At the r²SCAN level, tetragonal NaCu2SbS4 (I-42m) (cell parameters taken from AgCu2SbS4) shows a computed E_gap of 0.53 eV.

At the BEEF-vdW level, orthorhombic CdGa3 (Cmmm) (uniaxial strain ε = -1% along [010]) shows a computed E_gap of 0.00 eV.

At the optB88-vdW level, orthorhombic BaCdZnBi2 (Cmc2_1) shows a computed E_gap of 0.00 eV.

According to WC, CaAu2Se2 (P-3m1) has a computed E_gap of 0.00 eV.

According to r²SCAN, hexagonal BaAu3Cu2 (P6/mmm) (cell parameters taken from BaPt3Cu2) has a computed E_gap of 0.00 eV.

According to HSE06, orthorhombic SiN (Pnnm) has a computed E_gap of 2.67 eV.

At the HSE06 level, rhombohedral CsCoS2 (R3m) shows a computed E_gap of 2.06 eV.

At the HISS level, tetragonal CoZr4N5 (I4/m) (NM calculation) shows a computed E_gap of 0.00 eV.